{"compound": "hydroxylated monoclinic HfO2(-111), with 2.3 terminal OH and 2.3 bridging OH per nm²", "system": "N atom (bonded to H and 2 C) of intact adsorbed imidazole, coverage 0.76 per nm²", "method": "r²SCAN on r²SCAN+rVV10 geometries", "net Bader charge of the nitrogen atom in the ground state [e]": -1.33, "Q_Bader of N (final state, incl. core-hole charge) [e]": -1.25, "ΔN_Bader of the adsorbate (core-hole state minus ground state, overestimates charge transfer)": 0.14}
{"compound": "2×1 Si0.5Ge0.5(001) with an adlayer of hydrogen everywhere but the reacting site", "system": "band of the antisymmetric Si-H stretch of SiH3 bonded to Si (4 modes per cell) at the reacting site after the step Si2H6(g) → SiH3* + SiH3* (at the two atoms of one dimer (bare Si and bare Si)), slab model with a cell area of 2.5 nm²", "method": "rev-vdW-DF2", "remark": "not checked against measurements; the product may have lower forms", "I_IR per cell (E ⊥ surface) [km/mol]": 15}
{"compound": "VN", "space_group": "P-6m2", "system": "vacancy-assisted ruthenium migration, occupying the V lattice site, associated with a missing V atom", "method": "r²SCAN", "remark": "not checked against measurements; activation energies built on it missed their lab check", "energy barrier for migration parallel to [001] [eV]": 2.87, "upper limit on the migration energy for diffusion in all three dimensions [eV]": 3.45, "energy of the highest solute–vacancy exchange transition state above the lowest-energy solute–vacancy pair [eV]": 1.51}
{"compound": "Sr-doped, O-deficient tetragonal ZrO2 (P42/nmc) with Sr on 3.12% of cation sites and compensating vacancies on 1.56% of O sites", "system": "epitaxially strained to the (111) plane of the polar phase at -3% biaxial strain, in its own lowest-energy orientation, single Zr31SrO63 SQS", "method": "PBEsol", "remark": "the same calculation in r2SCAN+rVV10 missed its lab check; the tetragonal cell is distorted, and is tetragonal only on average", "energy difference from the polar Pca2_1 film, E − E_film(Pca2_1) [meV per formula unit]": -47.9}
{"compound": "benzotriazole adsorbed on α-cristobalite SiO2(101) with 2.4 OSiMe3 and 2.4 OH per nm²", "system": "intact molecule, surface coverage 0.61 nm^-2", "method": "HSE06-D3//r²SCAN+rVV10", "remark": "not checked against measurements; distant slab atoms move, so it may depend on the cell's size; one of several forms of this termination", "adsorption energy (negative if bound) [eV]": -1.04}
{"compound": "CH2C(O)CHC(CH2)O* on Mo(111)", "method": "r²SCAN+rVV10//rev-vdW-DF2", "remark": "the same calculation in rev-vdW-DF2 missed its lab check", "formation energy taking CH4(g), H2O(g) and H2(g) as reference states [eV]": 3.03}
{"compound": "Al(C2H5)3(ads) → Al(C2H5)2(ads) + C2H5(ads) on Al3Sc(111) (Al/Sc termination, Al precoverage 16.4 nm⁻²)", "system": "periodic surface cell of 1.16 square nanometres", "method": "r²SCAN+rVV10//rev-vdW-DF2", "remark": "the same calculation in rev-vdW-DF2 missed its lab check on clean surfaces' barriers", "E_TS relative to the gas-phase reactant [eV]": -1.31, "E_TS(covered) − E_TS(clean), both relative to the gas phase [eV]": 0.03}
{"compound": "amorphous InGaZnO4 with a low mass density of 4.75 g cm⁻³", "system": "O atom (bonded to 2 In and 1 Ga; 3.56 Å from the defect) at interstitial H (charge -1; as H on metal; nearest metals In at 1.7 Å, Zn at 2.8 Å, Ga at 3.6 Å and Ga at 3.8 Å)", "method": "r²SCAN", "remark": "not checked against measurements; a learned potential made the glass; usually not the lowest form at this charge; without the cell's charged background, about 0.2 eV higher per unit of positive charge; with the core hole its sign may differ", "O 1s BE shift (initial state only) vs. mean O BE of the defect-free film [eV]": 0.09, "O 1s BE shift (initial state only, same atom, defective minus pristine) [eV]": -0.10}
{"compound": "the reaction cyclo[CH(SiH2)CHCHCHCH]* → (Cp)* + SiH2* on Si-terminated ZrSi2(021) (axes c < a < b)", "method": "optB88-vdW//rev-vdW-DF2", "remark": "the same calculation in rev-vdW-DF2 missed its lab check", "forward barrier E_a,fwd, referenced to the adsorbed reactant [eV]": 0.75}
{"compound": "gaseous Y(EtCp)⁻", "system": "doublet, anion of: (ethylcyclopentadienyl)yttrium", "method": "ωB97X-D3(BJ)", "shortest Y–C bond length (central atom to ligand) [angstrom]": 2.547, "maximum centre-to-ligand Y–C distance [angstrom]": 2.676}
{"compound": "H-covered Si(110) with one adatom bound to each topmost Si", "system": "etch step (*Si)(*SiH)SiCl2 + HCl(g) → (*SiH)SiCl3 + *SiH (HCl breaking the Si-Si back bond; once the site has reacted with 1 HCl), lateral cell size: 1.25 nm²", "method": "r²SCAN+rVV10", "Si-Cl distance at the transition state (a bond that the reaction forms) [Å]": 3.23, "Si-H distance at the transition state (a bond that the reaction forms) [Å]": 2.50, "chlorine–hydrogen separation in the transition state for the bond that breaks [angstrom]": 1.33, "TS bond distance of the Si–Si bond cleaved in the reaction [angstrom]": 4.26}
{"compound": "w-GaN:Sc with Sc at 25% of cation sites", "system": "(0001) epitaxial film, biaxial strain of -3%, alloy modelled by one Ga36Sc12N48 SQS, spatially uniform P reversal passing through hexagonal BN-like layers", "method": "PBEsol", "remark": "the same calculation in r2SCAN+rVV10 missed its lab check; real films switch at far lower fields", "intrinsic switching field from the maximum slope of the energy path, forward [MV/cm]": 43.3, "ideal coercive field from the steepest point of the switching energy profile, backward [MV/cm]": 45.0}
{"compound": "Ir", "space_group": "Fm-3m", "system": "Al-O complex (substitutional Al and off-center substitutional O on two Ir sites), 108-site supercell, pair separation 2.89 Å, lattice-site separation 2.72 Å, 1 common host neighbor, O coordinated by 3 Ir", "method": "r²SCAN", "minimum O-Ir distance [angstrom]": 2.00, "off-centre shift of oxygen relative to its lattice site [angstrom]": 1.09}
{"compound": "the reaction IrCp(CO)2* → Ir(cyclo[CCHCHCHCH])(CO)2* + H* on Si-terminated IrSi(011) (axes b < a < c)", "method": "RPBE//rev-vdW-DF2", "forward barrier E_a,fwd, referenced to the adsorbed reactant [eV]": 0.57, "E_TS relative to the gas-phase reactant [eV]": 0.24}
{"compound": "bare GaN(10-10)", "system": "surface Ga atom (bonded to 3 N, and to O of the adsorbate; level with the adsorbate-free surface's top heavy atom; Ga-N 1.85 to 1.96 Å, Ga-adsorbate O 1.90 Å) beside reacted acetylacetone (enol) (split into C5H7O2 (on Ga) and H (on N)), coverage 1.01 per nm²", "method": "r²SCAN ΔSCF on r²SCAN+rVV10 geometries", "remark": "its lab check passed, but had no case like this; its calibration, in a metal, may not carry over; other products may be lower", "E_B(Ga 2p3/2) (adsorbate-free surface E_vac = 0, calibrated to one experimental line) [eV]": 1121.72}
{"compound": "β-Si3N4(0001) slab terminated by 6.0 NH2 and 6.0 NH per square nanometer of surface", "system": "surface N atom (bonded to 2 Si, and to Al of the adsorbate; 1.4 Å below the adsorbate-free surface's top heavy atom) beside the adsorbed product of the step N-H* + AlMe3 → N-AlMe2* + CH4, θ = 0.67 nm⁻²", "method": "r²SCAN on r²SCAN+rVV10 geometries", "remark": "the product may have lower forms", "net Bader charge of the nitrogen atom in the ground state [e]": -2.32, "Q_Bader of N (final state, incl. core-hole charge) [e]": -1.72}
{"compound": "clean W(110)", "system": "reaction Hf(MeCp)2Me(OMe) → C14H19HfO* + H* (by C-H scission; Hf(MeCp)2Me(OMe) = methoxo(methyl)bis(methylcyclopentadienyl)hafnium) at a full inhibitor layer of pyridine (bound by pyridine → C5H4N* + ½ H2; 4.7 per nm²), 1.48 nm² periodic slab model", "method": "r²SCAN+rVV10", "remark": "not checked against measurements; a product has no bond to the surface, and might desorb; the inhibitors move aside, over an unknown barrier", "ΔE_r for forming the adsorbed products from the non-interacting reactants [eV]": 0.31}
{"compound": "the aqueous cleavage of the Si-O bond of Si(OSiH3)F2-OSiH3 (a cluster model of SiO2) by HF with HCl", "system": "3 further explicit waters, etchant at 1 mol/L, its parts already together, associative path", "method": "ωB97M-V/SMD//B3LYP-D4", "remark": "this method missed its lab check", "gas-phase electronic contribution to ΔG‡ at 25 °C [kJ/mol]": -22.9, "continuum solvation contribution to the Gibbs energy of activation at 25 °C [kJ/mol]": 0.4, "zero-point energy contribution to the Gibbs free energy of activation at 25 °C [kJ/mol]": 9.9, "thermal enthalpy component of the free energy barrier at 25 °C [kJ/mol]": -1.5, "−TΔS contribution to ΔG‡ at 25 °C [kJ/mol]": 61.4}
{"compound": "defect complex of an oxygen vacancy and an added sulfur atom near the a-SiO2/a-InGaZnO4 heterointerface (model 2)", "system": "depth in a-InGaZnO4 = 1.3 Å, relative to interface 2", "method": "HSE06", "remark": "one site in one model; its depth differs with its charge", "net spin moment, q = +4 [μ_B]": 0.00, "d_min of the S atom (bond to O, q = +4) [angstrom]": 1.588, "Q(S) from IAO analysis, charge state +4 [e]": 0.88}
{"compound": "the gas-phase ion-pair formation e⁻ + PH(NH2) → P(NH2)⁺ + H⁻ + e⁻", "method": "PBE0-D3(BJ)//ωB97X-D3(BJ)", "remark": "not checked against measurements; a structure keeps a stray imaginary mode", "thermochemical threshold at 0 K [eV]": 10.15}
{"compound": "amorphous Al2O3 with 7.2 OH per nm²", "system": "reaction O-H* + BuCCH → O-(BuCCH·H)* (BuCCH = 1-hexyne), 1.11 nm² cell, gas at 10 Pa", "method": "transition-state theory on rev-vdW-DF2//r²SCAN+rVV10", "remark": "this method missed its lab check on sticking probabilities; includes a surface proton's move; one patch of a glass that a learned potential made; other bonds change too; the product can fall back, so it assumes a further step that takes 1 s; the slab has a lower form", "log10 of the net rate per site in s⁻¹ at 150 °C, for this reaction in the absence of competing ones": -9.0, "log10 of the net rate per site in s⁻¹ at 250 °C, for this reaction in the absence of competing ones": -9.5, "log10 of the net rate per site in s⁻¹ at 350 °C, for this reaction in the absence of competing ones": -10.4, "log10 of the net rate per site in s⁻¹ at 450 °C, for this reaction in the absence of competing ones": -11.0}
{"compound": "Ba7Al13", "space_group": "P-3m1", "system": "r2SCAN structure", "method": "HSE06 + Boltzmann transport with a constant mean free path", "remark": "not checked against measurements", "transverse orbital magnetoresistance ratio averaged over three axes for field times mean free path of 100 T nm [%]": 1.8, "transverse orbital magnetoresistance ratio averaged over three axes for field times mean free path of 1000 T nm [%]": 81, "longitudinal orbital magnetoresistance Δρ/ρ at Bℓ = 100 T nm, averaged over three axes [%]": 0.47, "longitudinal orbital magnetoresistance Δρ/ρ at Bℓ = 1000 T nm, averaged over three axes [%]": 6.6}
{"compound": "Σ37 (743)[-111] symmetric tilt grain boundary in CsCl-type RuAl", "method": "PBEsol", "remark": "not checked against measurements; may depend on the cell's size", "specific grain boundary energy [J/m²]": 1.335}
{"compound": "free-standing wurtzite (P6_3mc) AlN(0001) slab with 6 cation layers", "system": "2×2 in-plane supercell, A = 33 Å², 2 OH⁻ added to the positive termination and an equal number of H⁺ to the negative one", "method": "LDA on r²SCAN+rVV10 geometries", "remark": "not checked against measurements; unsure, as the film's gap is nearly or fully closed in r2SCAN+rVV10; includes the effect of the field from its faces' net charge", "slab energy in excess of the bulk crystal and free H2O at 0 K, divided by the total area of both surfaces [J/m²]": 0.816, "E_rel (refs. bulk P63mc WZ and free H2O, 0 K) [meV per cation]": 141.4, "adsorption energy ΔE_ads of H2O on the bare slab, normalized per pair of surface charges added (negative if stabilizing) [eV]": -6.022}
{"compound": "unsupported (101) nanosheet comprising 5 cationic layers of t-ZrO2 (P42/nmc)", "system": "indexed with a = 3.6 Å, b = 3.6 Å, c = 5.2 Å, coverage of 3 H2O per 45 Å² on each surface", "method": "PBEsol on r²SCAN+rVV10 geometries", "remark": "not checked against measurements; sensitive to the arrangement of H", "absolute electrostatic potential energy difference between the vacuum regions on either side of the slab [eV]": 0.00}
{"compound": "bcc W(110) / 7 atomic planes of N-terminated rock-salt TiN(111) / fcc Cu(111) junction", "system": "bottom layer first, near-coincidence cell with 10, 9 and 12 surface unit cells, strain no more than 2.2%, twist angles between neighbouring crystals' close-packed directions θ_1 = 0°, θ_2 = 29°", "method": "PBEsol + Landauer transport", "remark": "the same calculation in r2SCAN missed its lab check on sharp joins of pure metals; an idealized interface", "area-specific resistance [fΩ m²]": 9.51, "mean electron reflection probability for incidence from the lower W [%]": 89.6, "electron reflection coefficient R (mean), top Cu side incidence [%]": 91.5, "Landauer conductance divided by cross-sectional area [×10¹⁵ S/m²]": 0.09516}
{"compound": "pseudomorphic Ni on Ag(111)", "method": "rev-vdW-DF2", "remark": "the same calculation in r2SCAN+rVV10 missed its lab check on wetting; the program warned about an electronic state", "first-layer binding energy per atom with respect to isolated gas-phase atoms (positive if bound) [eV]": 3.77}
{"compound": "cleavage of the Si–Si bond in the Si cluster model SiH2(OH)-SiF3 by aqueous F⁻", "system": "1 M etchant, 3 more waters treated explicitly, associative channel", "method": "ωB97M-V/C-PCM//B3LYP-D4", "remark": "this method missed its lab check", "ΔG‡(25 °C, largest rise from reactants or any earlier minimum) [kJ/mol]": 23.6, "decadic logarithm of the Eyring–Polanyi rate per bond in s⁻¹ at 25 °C with etchant at 1 mol dm⁻³": 8.7}
{"compound": "the gas-phase dissociation HfCl(OH)⁺ → Hf(OH)⁺ + Cl", "method": "ωB97M-V//ωB97X-D3(BJ)", "remark": "not checked against measurements; spin-contaminated", "dissociation energy at 0 K [eV]": 4.44}
{"compound": "cubic BAs", "space_group": "F-43m", "system": "Hf on B's site, charge +1, Hf relaxed off the site, no free-carrier scattering, 1e20 defects/cm³, 300 K, relaxation-time approximation", "method": "HSE06 (partly with r²SCAN force constants) + T-matrix and Boltzmann transport", "remark": "the same calculation in r2SCAN missed its lab check on dopants that give free carriers; from a small supercell, whose images affect the defect strongly", "ν at 50% cumulative κ_L [THz]": 1.5, "phonon mean free path (MFP) at which cumulative κ reaches 50% of the total [nm]": 710}
{"compound": "bare Ru(0001) versus amorphous SiO2 with 4.1 OH per nm²", "system": "initial uptake of (2,4-dimethylpentadienyl)(ethylcyclopentadienyl)ruthenium after the inhibitor trimethoxy(propyl)silane (100 Pa; a layer with a one-molecule gap in each cell wherever it stays), precursor at 10 Pa", "method": "transition-state theory on optB88-vdW//r²SCAN+rVV10 (no better than guessing on published processes)", "remark": "r2SCAN+rVV10 missed its lab check on sticking probabilities; first steps on ideal surfaces, not a film's selectivity; one patch of a glass that a learned potential made; the limits are for a further step that takes 1 s or no time; the slab has a lower form; this approach missed its lab check on selectivity; uptake on SiO2 is rough", "lower limit of log10 r_uptake(Ru(0001)) − log10 r_uptake(SiO2) at 150 °C": 0.0, "maximum log10 ratio of uptake rates, Ru(0001) over SiO2, at 150 °C (upper bound)": 4.3}
{"compound": "Cl at the Σ7 (321)[-111] symmetric tilt grain boundary in fcc Cu", "system": "substituting for Cu, 1.05 solute atoms per nm²", "method": "r²SCAN + Landauer transport", "remark": "this method missed its lab check on pure metals' clean boundaries; may not be converged", "excess specific resistance relative to the clean boundary [fΩ m²]": 0.149, "area-specific resistance [fΩ m²]": 0.305, "electron reflection coefficient R (mean) [%]": 25.9, "Landauer conductance divided by cross-sectional area [×10¹⁵ S/m²]": 0.8483}